First-principles data

We ran CCSD(T)//ωB97X-D3(BJ) on gaseous MoCl(NCMe) (name: (acetonitrile)chloromolybdenum) (remark: not checked against measurements) and found that its anion vertical detachment energy (after anion rearrangement) is 1.91 eV.
We ran LAK on r²SCAN geometries on an O atom (bonded to 1 In and 2 Ga; 3.32 Å from the defect) at an O vacancy (charge +2; the missing O was bonded to 3 Ga; nearest metals Ga at 2.1 Å, Ga at 2.4 Å, Ga at 2.5 Å, In at 3.2 Å and Ga at 3.3 Å) in amorphous InGaO_x (In/Ga = 1/2) (remark: such values missed their lab check; a learned potential made the glass) and found that its C_Q(¹⁷O) is 3.75 MHz.
When one chlorine atom introduced into the amorphous W36Si14N50 structure (in one cell, at the highest saddle of the easiest endless path, with nearby atoms N 2.33, W 2.34, N 2.48, W 2.77, W 2.88 Å away, without zero-point energy) is calculated with RPBE on rescaled r²SCAN geometries (remark: not checked against measurements; a cell of the glass isn't fully settled; the settled glass's own saddles weren't calculated, which makes the barrier unsure; for H in metallic glasses such barriers are mostly above the measured ones; a learned potential made the glass), the permeability activation energy E_Φ per atom referenced to Cl2(g) is 3.52 eV and the activation energy for diffusion is 3.90 eV.
When a gain peak (mostly the antisymmetric deformation of CH3 bonded to Si; the lower in wavenumber of 2 such) in the infrared difference spectrum (after less before, reacting groups only, field normal to the surface, 20 cm-1 line width) of the step SiMe3Cl → SiMe3* + Cl* on clean TiN(100) (cell area 1.2 nm²) is calculated with r²SCAN+rVV10 (remark: such values missed their lab check in r2SCAN+rVV10; the product may have lower forms), the ν̃_harm is 1433 cm-1.
We ran r²SCAN+rVV10 on an isolated Co adatom on Al(111) whose top layer contains Pd at a fraction of 1/4 (remark: the adatom is metastable, as it's lower once it enters or rearranges the surface; functionals disagree on its spin; the added element's arrangement is assumed) and found that its energy change on exchange with a surface atom is -0.703 eV.
We ran r²SCAN ΔSCF on r²SCAN+rVV10 geometries on an O atom (bonded to H and C, and to Si of the surface) of intact adsorbed MeOH on clean (11-20) surface of the 4H polytype of SiC (coverage 0.93 × 10¹⁴ cm⁻²) (remark: not checked against measurements; at best metastable, as a reacted form is lower) and found that its O 1s core-level shift relative to O bonded to H and C in gas-phase methanol is 0.14 eV, its initial-state part of the O 1s shift (relative to O bonded to H and C in gaseous MeOH) is 2.97 eV and its final-state (screening) part of the O 1s shift (relative to O bonded to H and C in gaseous MeOH) is -2.83 eV.
We ran PBE0-D3(BJ)//ωB97X-D3(BJ) on the gas-phase reaction CoCp2 + Si(OCH3)(OSiH3)3 → Co(CH3O)Cp + Si(OSiH3)3(cyclo[CHCHCHCHCH]) (second reactant: a molecular model of a methoxy group; surface modeled: silica) (remark: not checked against measurements; another of the model's groups binds in the highest saddle, which may lie too low; spin-contaminated) and found that its H(TS) − H(separated reactants) at 298 K, doublet path, step 1 of 2 is 137.4 kJ mol⁻¹.
We ran DFT-r2SCAN on the Ag interstitial (Ag_i) in niobium disilicide (P6222) and found that its partial charge on silver from Bader analysis is -1.56 e, its local magnetic moment on Ag is 0 μ_B, its relaxation volume is 25.6 Å³, its minimum Ag-Si distance is 2.26 angstrom and its minimum Ag-Nb distance is 2.74 angstrom.
When the reaction SiCl2* → SiCl* + Cl* (decomposition of an adsorbed fragment; the group's Cl moves to a surface Ge atom that is two bonds from its site) bridging the two atoms of one dimer (Ge and Ge) on clean Ge(001)-(2×1) apart from the reaction site (2.56 nm² surface cell) is calculated with transition-state theory on RPBE//r²SCAN+rVV10 (remark: r2SCAN+rVV10 missed its lab check on barriers), the log10 k (k in s⁻¹) at 300 °C is 6.2, the log10 k (k in s⁻¹) at 400 °C is 7.1 and the log10 k (k in s⁻¹) at 500 °C is 7.8.
We ran RPBE//rev-vdW-DF2 on the dissociation of adsorbed CH2CH(CH2)O into adsorbed CH2CH(CH)O and H on Pt(111) and found that its activation energy from the adsorbed reactant is 1.18 eV.
We ran DFT-r2SCAN on Li on Al's site next to a vacancy of N in wurtzite AlN (P63mc) (charge +1, atom: Li with 3 N at 1.92 to 1.95 Å, part of the defect) and found that its ground-state Bader charge of Li is 0.82 e.
We ran DFT-PBEsol on an individual molybdenum adatom on a two-monolayer pseudomorphic tungsten film on Ru(0001) (remark: the same calculation in r2SCAN+rVV10 missed its lab check on metal adatoms; probably depends on the cell's size; the added element's arrangement is assumed) and found that its adatom adsorption energy E_ads (gas-phase atom as zero, negative if bound) is -5.927 eV.
When a Sr dopant on a Pb site (SrPb) in rock-salt lead(II) selenide (using elemental reference phases for the atomic chemical potentials) is calculated with rev-vdW-DF2 with HSE06 band edges (remark: not checked against measurements), the E_form (E_F at midgap) is -3.07 eV and the stable charge state q at midgap E_F is 0.00 e.
We ran RPBE//r²SCAN+rVV10 on the reaction Sn-O-H* + Ti(OMe)4 → Sn-O-Ti(OMe)3* + MeOH (next cycle's ligand exchange; following O-H* + SnCl4 → O-SnCl3* + HCl and then O-SnCl3* + H2O → O-SnCl2(OH)* + HCl and then O-SnCl2(OH)* + H2O → O-SnCl(OH)2* + HCl and then O-SnCl(OH)2* + H2O → O-Sn(OH)3* + HCl; the grafted Sn is bonded to one O and one OH of the surface) on (101) surface of α-cristobalite SiO2 with 4.9 Q³ silanols per nm² (1.63 nm² supercell) (remark: not checked against measurements; other bonds change too; the starting surface has a lower form) and found that its reaction energy from separated reactants to separated products is 0.32 eV, its ΔE_rxn from separated reactants to products still adsorbed on the surface is 0.19 eV and its ΔE_des (gaseous product) is 0.13 eV.
When a Zr vacancy defect (VZr) in zircon-type ZrSiO4 (net magnetization 1 μB (q = -3), 0 μB (q = -4)) is calculated with DFT-HSE06 (remark: one charge is never the lowest (negative U); the carrier changes its orbital on the way; from an extrapolated curve; such barriers missed their lab check, and real ones can be far lower), the classical activation energy for hole capture at charge -4, from the CC diagram is 0.05 eV.
When a C atom (bonded to H and 2 C, and to Mo of the surface; C-C 1.48 to 1.50 Å, C-surface Mo 2.15 Å) of intact adsorbed Mo(C6H6)2 on pristine Mo(110) (coverage 0.89 × 10¹⁴ cm⁻²) is calculated with r²SCAN ΔSCF on r²SCAN+rVV10 geometries (remark: its lab check passed, but had no case like this; partly dissociated, with a bond stretched by over 18%), the BE(C 1s) relative to the Fermi edge with single-line experimental calibration is 283.54 eV.
When gaseous SiFCl2I (name: dichlorofluoroiodosilane) is calculated with binary-encounter-Bethe (BEB) theory on G0W0 levels//ωB97X-D3(BJ) (remark: not checked against measurements), the total electron-impact ionization cross section at 100 eV is 14.2 Å², the total electron-impact ionization cross section at 200 eV is 11.1 Å², the total electron-impact ionization cross section at 500 eV is 6.39 Å² and the total electron-impact ionization cross section at 1000 eV is 3.85 Å².
We ran ωB97X-D3(BJ) on the gas-phase protolysis IrCl3 + (CH3)3CNH2 → Ir((CH3)3CNH)Cl2 + HCl and found that its ΔS‡ for the triplet channel referenced to the isolated reactants (T = 298 K, p = 1 bar) is -176.9 J/(mol K) and its ZPE correction to ΔH‡ (triplet surface, relative to separated reactants) is -9.6 kJ mol⁻¹.
We ran r²SCAN+rVV10 on the etch step (*N)2(*NH)Si(NH2) + HF(g) + H2O(g) → (*N)2(*NH)SiF + H2O(g) + NH3(g) (HF replacing NH2, with H2O as the proton's relay) on amorphous Si3N4 functionalized with NH2 (4.3/nm²) and NH (4.3/nm²) (Si site with initial Si-N bond lengths of 1.71, 1.71, 1.81 and 1.85 Å, cleavage of the 1.71 Å bond, 1.16 nm² surface cell) (remark: not checked against measurements; one patch of a glass that a learned potential made; one site of one small amorphous model; the surface is metastable, as it has a lower form) and found that its total adsorption energy of the two co-adsorbed reactants (negative for exothermic adsorption) is -1.74 eV.
When the second intermediate in the aqueous cleavage of the Si-C bond of SiF3-CH2CH2SiH3 (a cluster model of SiC or SiCO) by HF2⁻ (3 further explicit waters, etchant at 1 mol/L, associative path; at this point: adduct) is calculated with B3LYP-D4/C-PCM, the r(Si–C_leaving) is 1.923 angstrom.
When the Cl–H complex (Cl_Te–H_i) in zinc-blende cadmium telluride (F-43m) (charge 0, atom: Cl with 3 Cd at 2.62 to 3.22 Å, part of the defect) is calculated with DFT-r2SCAN, the ground-state Bader charge of Cl is -0.69 e.
We ran DFT-HSE06 on Ni on Ti's site in anatase TiO2 (I41/amd) (net spin 0 μB at charge 0 and 1 μB at charge -1) (remark: the same atoms are lower as another defect; the host also self-traps holes; such energies were too low in their lab check) and found that its vertical photoluminescence energy for hole capture at charge -1 is 0.18 eV and its vertical absorption energy for exciting a valence band electron to the defect at charge 0 is 2.07 eV.
We ran DFT-r2SCAN on an O atom (bonded to 1 In, 2 Ga and 1 Zn; 3.05 Å from the defect) at interstitial H (charge +1; as a hydroxyl; nearest metals Zn at 2.3 Å, Zn at 2.4 Å, Zn at 2.5 Å, Zn at 2.6 Å and In at 2.8 Å) in amorphous mixed oxide of indium, gallium and zinc in the atomic proportions 1:3:6 (remark: not checked against measurements; a learned potential made the glass; includes a lasting rearrangement of the glass; without the cell's charged background, about 0.2 eV higher per unit of positive charge; with the core hole its sign may differ) and found that its O 1s binding energy shift without final-state effects, relative to the O average in the defect-free film is -0.19 eV and its initial-state ΔBE(O 1s) vs. the same atom without the defect is -0.83 eV.
We ran CCSD(T)//ωB97X-D3(BJ) on the gas-phase dissociation As(NCO)3 → As(NCO)2 + NCO (remark: not checked against measurements) and found that its BDE at 0 K is 3.34 eV.
We ran transition-state theory on rev-vdW-DF2//r²SCAN+rVV10 on the ligand transfer F* + Ga(CH3)3 → CH3* + GaF(CH3)2, which hands CH3 to a top Hf atom (originally bonded to 6 F) on HfF4(100) (1.52 nm² cell) (remark: r2SCAN+rVV10 missed its lab check on barriers; a lower path may exist; the products lie above the transition state) and found that its log10 of the pseudo-first-order rate constant in s⁻¹ per free site, from the gas at 1 Torr and 250 °C is 4.0, its log10 of the pseudo-first-order rate constant in s⁻¹ per free site, from the gas at 1 Torr and 350 °C is 3.2, its log10 of the rate coefficient in s⁻¹ for crossing the activation barrier from the adsorbed state, 150 °C is 10.6, its log10 of the rate coefficient in s⁻¹ for crossing the activation barrier from the adsorbed state, 250 °C is 10.9 and its log10 of the rate coefficient in s⁻¹ for crossing the activation barrier from the adsorbed state, 350 °C is 11.1.
We ran RPBE//rev-vdW-DF2 on SiH3SiH2SiH2 adsorbed on Si-terminated Mo3Si(110) precovered with 3.0 CO per nm² (1.35 nm² cell) (remark: the same calculation in rev-vdW-DF2 missed its lab check on clean surfaces) and found that its formation energy relative to SiH4(g) and H2(g) is -0.70 eV.
We ran PBE0-D3(BJ)/SMD//B3LYP-D4 with no outer waters on the aqueous conversion of [Ce(C4H2O4)(H2O)8]⁺ (capped square antiprismatic, doublet, ligand bound by 1 carboxyl O) to [Ce(C4H2O4)(H2O)6]⁺ (square antiprismatic, doublet, ligand bound by 2 carboxyl O) (balanced by liquid water; ligand, in any protonation state: maleate) (remark: not checked against measurements) and found that its standard free energy change ΔG° at 25 °C is -17.1 kJ mol⁻¹.
We ran r²SCAN on HSE06 geometries on the Be–Fe complex (BeGa–FeGa) in wurtzite gallium(III) nitride (P63mc) (charge 0, spin 3, about C1 symmetry, nucleus: Fe with 4 N at 1.96 to 1.98 Å, part of the defect and with the most spin) (remark: a state with opposed spins is lower; not HSE06's ground state) and found that its net spin within the atom's Voronoi cell is 4.005 electrons.
We ran DFT-HSE06 on Si self-diffusion along the Σ7 (321)[-111] symmetric tilt grain boundary in diamond-cubic Si (charge 0) (remark: not checked against measurements) and found that its E_m of the Si vacancy along [-111] is 2.64 eV, its E_m of the Si vacancy along [1-45] is 2.64 eV, its E_m of the Si self-interstitial along [-111] is 1.39 eV and its E_m of the Si self-interstitial along [1-45] is 1.58 eV.
When an O atom (bonded to 3 Ga; 3.76 Å from the defect) at interstitial H (charge +1; as a hydroxyl; nearest metals Ga at 2.5 Å, In at 2.6 Å, Ga at 2.6 Å, In at 2.6 Å and Ga at 2.7 Å) in amorphous InGaO_x (In/Ga = 1/5) is calculated with HSE06 on r²SCAN geometries (remark: such values missed their lab check; a learned potential made the glass), the C_Q(¹⁷O) is 6.94 MHz.
We ran r²SCAN molecular dynamics on the recoil ejection of AlF from the surface of fluorinated α-Al2O3(0001), with 15.3 bridging F per nm², then modified (O replaced by 2 F: 0.7 per nm²) (kick along the outward normal to the group AlF as a whole, which has 3 Al-F bonds to the surface and whose Al lies 1.63 Å below the highest atom, 1.37 nm² cell at 0 K, one trajectory after a recoil of 17.78 eV) and found that its polar emission angle of AlF2 on clearing the surface is 9 degrees, its in-plane translational energy of AlF2 on leaving the surface is 0.04 eV, its internal (rotational + vibrational) kinetic energy of the ejected AlF2 as it comes clear is 3.61 eV, its total kinetic energy of the slab atoms at the moment the AlF2 comes clear is 1.55 eV and its maximum slab-atom displacement d_max as the AlF2 clears the surface is 0.71 angstrom.
We ran DD-r²SCAN on a Pb dopant on a Zn site (PbZn) in zinc-blende ZnSe (energetically preferred configuration in each charge state) (remark: not checked against measurements) and found that its relaxation volume in charge state +1 with the Fermi level at the valence band maximum is 24.4 Å³, its defect relaxation volume in charge state +1 at E_F = E_CBM is 35.6 Å³, its strain derivative of the defect formation energy, dE_f/dε, for biaxial tension in the (001) plane, q = +1, E_F at the VBM is -84 meV/% and its formation energy change per unit tensile strain under [110] uniaxial stress, q = +1, E_F at the valence band maximum is -42 meV/%.